Crystal & Space group & Case & Functional & Remark & Result \\
\hline
a-SiO2 with a surface OH coverage of 4.1 per nm² & - & WCl5 adsorbed on a full inhibitor layer of bis(dimethylamino)dimethylsilane (bound by SiMe2(NMe2)2 + H* → SiC4H12N* + C2H7N; 2.1 per nm²), less one molecule per cell,, 1.45 nm² supercell & r2SCAN+rVV10 & a better pose may have been missed; one patch of a glass that a learned potential made; the reference layer relaxed to a lower form; the slab has a lower form & shortest distance from the molecule's W to an inhibitor's N 2.42 Å; height of the precursor's W above the undisturbed layer's top heavy atom 1.5 Å; net Bader charge of the adsorbed molecule -0.16 e \\
adsorbed SiCl4 on Si-terminated Mo5Si3(110) & - & - & rev-vdW-DF2 & this method missed its lab check on binding energies & harmonic free energy of adsorption at 10 Pa (200 °C) 0.78 eV; harmonic free energy of adsorption at 10 Pa (300 °C) 1.00 eV; harmonic free energy of adsorption at 10 Pa (400 °C) 1.23 eV \\
amorphous Si3N4, surface groups: 4.3 NH2/nm² + 4.3 NH/nm² & - & reaction N-H* + Hf(NEtMe)4 → N-Hf(NEtMe)3* + HNEtMe (Hf(NEtMe)4 = tetrakis(ethylmethylamido)hafnium), 2.33 nm² supercell & r2SCAN+rVV10 & this method missed its lab check on barriers; its edge-sharing tetrahedra may be unusually reactive; one patch of a glass that a learned potential made; the slab has a lower form & activation barrier (from the adsorbed state) 0.48 eV; transition-state energy (relative to the separated reactants) -0.77 eV \\
amorphous indium zinc oxide with an atomic In:Zn ratio of 5:1 & - & H atom (neighbours In at 1.87 Å (which has 5 O), In at 1.92 Å (4 O); nearest O at 2.61 and 2.65 Å) at interstitial H (charge -1; as H on metal; nearest metals In at 1.9 Å, In at 1.9 Å, Zn at 2.8 Å, Zn at 2.9 Å and In at 3.1 Å) & LAK on r2SCAN geometries & such values missed their lab check, which had only other elements; a learned potential made the glass; usually not the lowest form at this charge; includes a lasting rearrangement of the glass & quadrupole coupling C_Q of ²H 0.074 MHz; field-gradient asymmetry η 0.04 \\
pristine W(110) & - & reaction HfCl4 → HfCl3* + Cl* at a full inhibitor layer of hexafluoroacetylacetone (enol) (bound by Hhfac → C5HO2F6* + ½ H2; 2.0 per nm²), 1.48 nm² supercell & optB88-vdW//r2SCAN+rVV10 & not checked against measurements & reaction energy (from the separated reactants to the adsorbed products) -1.23 eV \\
freestanding HfO2 membrane with (112) faces and 8 cation layers, derived from the tetragonal P42/nmc polymorph & - & indexing cell: 3.6 × 3.6 × 5.2 Å, supercell: 1×2, surfaces: bare & r2SCAN+rVV10 & this method missed its lab check; it may have no barrier to the lower form; only metastable & change from the bulk in the spacing between cation layers 1 and 2 (counted from the surface, mean of both faces) -12.7 %; change from the bulk in the spacing between cation layers 2 and 3 (counted from the surface, mean of both faces) 6.3 %; change from the bulk in the spacing between cation layers 3 and 4 (counted from the surface, mean of both faces) -3.5 %; change from the bulk in the spacing between cation layers 4 and 5 (counted from the surface, mean of both faces) 4.8 % \\
wurtzite AlN co-doped with In (4.17% of cation sites) and La (4.17% of cation sites) & - & relaxed lattice parameters and positions (zero stress), one Al44In2La2N48 SQS, no configurational averaging & LDA & - & longitudinal sound speed along c at open circuit 9.87 km/s \\
wurtzite AlN co-doped with Zn (16.7% of cation sites) and V (8.33% of cation sites) & - & zero stress, one Al36Zn8V4N48 SQS supercell, best unconstrained minimum-energy path found for switching 48 f.u. & r2SCAN & not checked against measurements & switching barrier 85.4 meV per formula unit \\
clean Si(100)-p(2×2) surface with asymmetric dimers & - & surface Si atom (bonded to 3 Si, and to O of the adsorbate; 0.4 Å below the adsorbate-free surface's top heavy atom) beside intact adsorbed CF3COOH, θ = 0.85 nm⁻² & r2SCAN+rVV10 & at best metastable, as a reacted form is lower & shortest bond length Si-Si 2.34 Å; longest bond length Si-Si 2.35 Å; bond length Si-O (to the adsorbate) 1.72 Å \\
cluster of 5 Mn atoms on the bare GaN(10-10) surface & - & lowest-lying isomer found, unreacted with the support & PBEsol & the same calculation in r2SCAN+rVV10 missed its lab check & binding energy per atom against isolated adatoms (positive if bound) 0.65 eV; energy to detach one atom as an isolated adatom 1.03 eV; binding energy per atom against free atoms (positive if bound) 3.17 eV; energy to split into adsorbed clusters of 3 and 2 atoms 1.90 eV \\
underdense amorphous InGaZnO4 of density 5.24 g/cm³ & - & In atom (with a share of the trapped electrons; neighbours O at 2.08, 2.16 and 2.22 Å; nearest metal In at 2.86 Å; 2.65 Å from the defect) at interstitial H (charge -1; as a hydroxyl; nearest metals Zn at 2.4 Å, In at 2.6 Å, In at 3.0 Å, Ga at 3.2 Å and Ga at 3.2 Å) & HSE06 ΔSCF on r2SCAN geometries & not checked against measurements; a learned potential made the glass; metals trap two of the electrons, and in HSE06 such forms are almost never as stable as charge +1; includes a lasting rearrangement of the glass; without the cell's charged background, about 0.2 eV higher per unit of positive charge & core-level In 3d binding-energy shift (relative to its element's mean in the defect-free film) 0.22 eV \\
hafnium monosilicide (HfSi) & #62 & chemical (antisite) disorder, long-range order parameter S = 0.75, with 1 fully ordered and 0 fully disordered & PBEsol & the lattice partly rebuilt itself on relaxing; a cell changed shape, which a film might not allow & shortest distance from Hf to the nearest Hf 2.55 Å; shortest distance from Hf to the nearest Si 2.48 Å; shortest distance from Si to the nearest Si 2.30 Å \\
cyclo[CH(SiH)CHCHCHCH] adsorbed on Si-terminated C49-TiSi2(021) (axes a < c < b) & - & - & r2SCAN+rVV10//rev-vdW-DF2 & the same calculation in rev-vdW-DF2 missed its lab check & formation energy (against SiH4(g), CH4(g) and H2(g)) 5.15 eV \\
H-passivated Si(001)-2×1 & - & reaction GeCl2(g) + H* → GeHCl2* (insertion in a surface bond) at a surface Ge atom next to Si, 2.36 nm² supercell & HSE06-D3(BJ)//r2SCAN+rVV10 & its k-points omit Γ, so the gap may be too wide & theoretical gap of the thin slab with its surface states (before the step) 2.41 eV; highest occupied level of the slab (before the step, relative to vacuum) -5.62 eV; lowest unoccupied level of the slab (before the step, relative to vacuum) -3.20 eV; theoretical gap of the thin slab with its surface states (at the transition state) 1.90 eV; theoretical gap of the thin slab with its surface states (with the products adsorbed) 2.41 eV \\
amorphous In-Ga-Zn oxide (In:Ga:Zn = 3:1:1) & - & O atom (bonded to 3 In and 1 Zn; 2.77 Å from the defect) at an O vacancy holding two H (charge 0; as two H on metals; the missing O was bonded to 2 In and 2 Zn; nearest metals Zn at 1.9 Å, In at 2.2 Å, Zn at 2.5 Å, In at 2.5 Å and Zn at 3.0 Å) & HSE06 on r2SCAN geometries & such values missed their lab check; a learned potential made the glass & quadrupole coupling C_Q of ¹⁷O 2.33 MHz \\
dissociation of gaseous Cl2O⁺ into ClO and Cl⁺ & - & - & ωB97M-V//ωB97X-D3(BJ) & not checked against measurements & dissociation energy at 0 K 3.69 eV \\
Al diffusion along the Σ5 (310)[001] symmetric tilt grain boundary in fcc Cu & - & - & PBEsol & the same calculation in r2SCAN missed its lab check & migration barrier of the pair of substitutional Al and a vacancy on Cu sites (along [001]) 0.66 eV; migration barrier of the pair of substitutional Al and a vacancy on Cu sites (along [1-30]) 0.83 eV; migration barrier of the Al interstitial or interstitialcy (along [001]) 0.62 eV \\
Ge(100)-(2×1) with 0.5 ML OH and 0.5 ML H (one of each on every dimer, OH all on one side of the row) & - & band of the symmetric Si-C stretch of CH3 bonded to Si (one mode per cell) at the reacting site after the step O-H* + SiMe3(NMe2) → O-SiMe3* + HNMe2, cell area 1.3 nm² & PBEsol & not checked against measurements; the product may have lower forms; rough, from few k-points & infrared intensity (per cell, summed over both in-plane directions) 4.3 km/mol \\
2H-tungsten(IV) selenide & - & Ba_{W} & r2SCAN+rVV10 with HSE06 band edges & - & zero phonon line (hole capture at charge -2) 1.01 eV; relaxation energy (hole capture at charge -2) 0.05 eV; emission width at 300 K (hole capture at charge -2) 0.11 eV \\
Ru-on-Ru(0001) thermal ALD with (dmbd)Ru(CO)3 dosed first, O3 second and H2 third & - & doses: 10 Pa for 2 s then 100 Pa for 10 s then 100 Pa for 10 s, with 5 s purges, dmbd: 2,3-dimethylbutadiene & a mean-field microkinetic model on RPBE//rev-vdW-DF2 (worse than guessing on published processes) & this model missed its lab check; the model has no sink for the precursor's carbon, so any that stays limits growth; no sign that the precursor is stable & highest temperature of the ALD window (scanned from 50 to 400 °C) 400 °C \\
zinc-blende aluminum monophosphide & - & S_{P}, defect charge +1, concentration 1e20 cm⁻³, carrier-phonon scattering not included & PBEsol (partly with r2SCAN force constants) + T-matrix and Boltzmann transport & the same calculation in r2SCAN missed its lab check on dopants that give free carriers; the defect's scattering is probably a little low & lattice thermal conductivity at 300 K (free paths limited by boundaries to 20 nm) 11.5 W/(m K); lattice thermal conductivity at 300 K (free paths limited by boundaries to 100 nm) 27.0 W/(m K); lattice thermal conductivity at 300 K (free paths limited by boundaries to 1000 nm) 53.7 W/(m K) \\
gas-phase reaction ZrCl3 → ZrCl2 + Cl & - & - & r2SCAN-D4//PBE0-D3(BJ) & not checked against measurements; a ground state's spin is unsure & bond dissociation enthalpy at 298 K 513.8 kJ/mol \\
zirconium (Zr) & #194 & In substituting for Zr at the I2 intrinsic stacking fault on (0001) & r2SCAN & - & distance from In to its nearest atom (on the site nearest the fault plane) 3.179 Å; distance from In to its nearest atom (far from the fault) 3.164 Å; relaxation volume (far from the fault) -3.3 Å³ \\
an isolated pair of neutral C and Cu atoms & - & lowest electronic state found, relative to the separate atoms & scalar-relativistic ωB97M-V & not checked against measurements & interaction energy (0.9 Å apart) 34.15 eV; interaction energy (1 Å apart) 19.94 eV; interaction energy (1.1 Å apart) 11.14 eV; interaction energy (1.2 Å apart) 5.594 eV; interaction energy (1.3 Å apart) 2.133 eV; interaction energy (1.4 Å apart) 0.023 eV \\